Calculated properties

We ran GGA-PBEsol on neutral antisite cobalt on the palladium sublattice (next to 10 Co and 2 Pd) in Co$_5$Pd$_3$ [I4/mmm] (32-site supercell) and found that its density of states N(E) averaged over approximately E$_F$ ± 0.4 eV is 1.129 states/eV per atom, its degree of spin polarisation around E$_F$ is -71.00 %, its cell spin magnetic moment is 41.2 Bohr magnetons and its highest spin moment of any atom is 1.859 Bohr magnetons.
We ran LDA on Mg$_2$S$_3$Se$_2$TeZn$_4$ [Cm] (remark: doubtful: it includes the strain energy of another functional's geometry) and found that its excess enthalpy over a mechanical mixture of Cm Mg$_2$Zn$_4$Se$_5$Te and Cm Mg$_2$Zn$_4$S$_5$Te is -0.477 meV per atom.
When a neutral Na vacancy in Na2LiRhH6 [Fm-3m] (40-atom cell, from the pure elements) is calculated with GGA-PBEsol, the ΔE$_f$ is 3.81 eV.
When silver-site lutetium in Ag$_2$CO$_3$ [P2$_1$/m] (1-in-12 replacement) is calculated with rev-vdW-DF2, the calculated max. energy gap near E$_F$ is 0.734 eV and the calculated E$_{LUMO}$ − E$_{HOMO}$ is 0.734 eV. In experiments on undoped Ag2CO3 (monoclinic, P21/m), the band gap is 2.5 eV.
We ran LDA on bismuth-site tin in BiI$_6$K$_2$Rb [R3] (1-in-4 replacement) and found that its cell spin magnetic moment is 0.959 Bohr magnetons and its highest spin moment of any atom is 0.193 Bohr magnetons.
When a neutral Ta vacancy in M'-LuTaO4 [P2/c] (24-atom cell, from the pure elements) is calculated with GGA-PBEsol, the ΔE$_f$ is 17.37 eV.
We ran r²SCAN on a neutral In-on-Ni antisite in La2Pt3NiIn2 [P3m1] (32-atom cell) and found that its density of states N(E) averaged over approximately E$_F$ ± 0.4 eV is 0.516 states/eV per atom.
When Zn substituting for Ag (next to 5 Ag and 7 Au) in Au7Ag5 [C2/m] (1 in 15) is calculated with GGA-PBEsol, the density of states N(E) averaged over approximately E$_F$ ± 0.4 eV is 0.272 states/eV per atom.
We ran HSE on rhodium-site ruthenium in Al$_2$Cu$_2$Hf$_2$NiRh [P-4m2] (1-in-4 replacement) and found that its density of states N(E) averaged over approximately E$_F$ ± 0.4 eV is 0.416 states/eV per atom.
When a neutral hafnium self-interstitial in HfS$_8$Sn$_2$Zr [C2/m] (24-site supercell) is calculated with GGA-PBEsol (remark: doubtful: a label or description may not fit the structure that was computed), the calculated E$_{LUMO}$ − E$_{HOMO}$ is 0.000 eV.
When a neutral oxygen vacancy (site 3 of 3) in Ba$_5$LiNb$_4$O$_{15}$ [R-3m] (25-site supercell) is calculated with HSE, the density of states N(E) averaged over approximately E$_F$ ± 0.4 eV is 0.147 states/eV per atom.
We ran HSE on As$_2$Ca$_4$CdMgP$_2$ [Cm] and found that its effective mass of electrons is 0.36 m₀.
We ran GGA-PBEsol on the (010) surface of Cs2AgCl7 [I4/mmm] (15.1 Å film) and found that its surface energy σ is 0.10 J m-2.
When the Fe$_2$MnNi$_3$(010) surface [Amm2] (film thickness 6.9 Å) is calculated with GGA-PBEsol, the surface energy σ is 2.58 J m-2.
When the (100) surface of TiWO3 [C2/m] (20.8 Å film) is calculated with SCAN+rVV10, the density of states N(E) averaged over approximately E$_F$ ± 0.2 eV is 0.507 states/eV per atom.
When a (11-20) slab of Co$_2$NiSi$_3$ (slab thickness ca. 8 Å, Miller indices {110} referred to the underlying cubic lattice) is calculated with r²SCAN, the density of states N(E) averaged over approximately E$_F$ ± 0.2 eV is 0.638 states/eV per atom.
When the Cu$_4$Ge$_2$Mn$_3$(10-10) surface [P-62m] (film thickness 12.0 Å) is calculated with r²SCAN, the density of states N(E) averaged over approximately E$_F$ ± 0.2 eV is 0.377 states/eV per atom, the degree of spin polarisation around E$_F$ is -13.03 % and the highest spin moment of any atom is 4.054 Bohr magnetons.
We ran r²SCAN on the (010) surface of Fe2P2O7 [P21/c] (4.9 Å film) and found that its ionization energy is 5.26 eV.
When the (100) surface of In2MnTeO8 [Cmmm] (9.9 Å film) is calculated with r²SCAN+rVV10, the surface energy σ is 2.04 J m-2.
When a neutral cobalt vacancy in Al$_4$CoCu$_2$ [R-3m] (28-atom simulation cell, with respect to the elemental phases) is calculated with PET-OMat-S (machine-learned potential), the ΔE$_f$ is 1.39 eV.
We ran GGA-PBEsol on Mn5Fe3Co4Sn2Si2 [I-42m] and found that its density of states N(E) averaged over approximately E$_F$ ± 0.4 eV is 1.040 states/eV per atom, its degree of spin polarisation around E$_F$ is 25.57 %, its G$_{VRH}$ is 89.17 GPa, its Young's modulus (Voigt–Reuss–Hill average) is 235.6 GPa, its highest Γ-point phonon frequency of the simulation cell is 360.9 1/cm and its highest spin moment of any atom is 2.858 Bohr magnetons.
When SrMgO2 [P3121] is calculated with r²SCAN, the harmonic average of the effective mass of holes over crystal directions is 3.309 m₀, the G$_{VRH}$ is 42.25 GPa, the Young's modulus (Voigt–Reuss–Hill average) is 110.4 GPa, the elastic stiffness constant C$_{11}$ is 159.8 GPa, the elastic stiffness constant C$_{12}$ is 78.56 GPa and the elastic stiffness constant C$_{13}$ is 58.25 GPa.
We ran GGA-PBEsol on the Fe$_2$MoPt$_3$(110) surface [P4/mmm] (film thickness 3.8 Å) and found that its degree of spin polarisation around E$_F$ is -37.00 % and its highest spin moment of any atom is 3.081 Bohr magnetons.
When the AuCu$_2$Zn(110) surface [Pmmm] (film thickness 4.4 Å) is calculated with r²SCAN+SOC (remark: doubtful: it includes the strain energy of another functional's geometry), the surface energy σ is 1.11 J m-2.
When Co$_4$Ti$_3$V [P4/mmm] is calculated with GGA-PBEsol, the a-axis length is 2.927 Å and the cell parameter along the c axis is 11.64 Å.
When Al$_6$AsP$_5$ [R3] is calculated with PET-MAD-S 1.6+D3(BJ) (machine-learned potential), the G$_{VRH}$ is 47.16 GPa, the Young's modulus (Voigt–Reuss–Hill average) is 118.7 GPa, the elastic stiffness constant C$_{11}$ is 150.7 GPa, the elastic stiffness constant C$_{12}$ is 54.84 GPa, the elastic stiffness constant C$_{13}$ is 37.19 GPa and the elastic stiffness constant C$_{33}$ is 175.7 GPa.
We ran HSE on CHf$_2$N$_4$Ti$_3$ [I4mm] (remark: doubtful: it includes the strain energy of another functional's geometry) and found that its formation energy per atom is -1.64 eV/atom.
We ran LDA on neutral antisite rhodium on the palladium sublattice (site 2 of 3) in Ca$_4$Pd$_3$Rh [P4/mmm] (32-atom simulation cell, with respect to the elemental phases) (remark: doubtful: it includes the strain energy of another functional's geometry) and found that its ΔE$_f$ is 0.89 eV.
When the Cr$_2$MoW$_3$(101) surface [P4/mmm] (film thickness 11.6 Å) is calculated with HSEsol, the E$_{vac}$ − E$_F$ is 4.26 eV.
We ran r²SCAN-L on AgSn4Se5 [I4/m] and found that its density of states N(E) averaged over approximately E$_F$ ± 0.2 eV is 0.324 states/eV per atom.
We ran SCAN+rVV10 on zirconium-site sodium in rocksalt CZr (1-in-16 replacement) (remark: doubtful: it includes the strain energy of another functional's geometry) and found that its substitution energy E$_{sub}$ is 7.15 eV.
When nitrogen-site oxygen in CHf$_2$NZr$_2$ [Cmmm] (1-in-4 replacement) is calculated with r²SCAN, the a-axis length is 7.589 Å, the cell length b is 7.699 Å, the cell parameter along the c axis is 3.325 Å, the average bond length at the dopant site (6 nearest neighbors) is 2.285 Å and the volume change per atom is -0.167 %.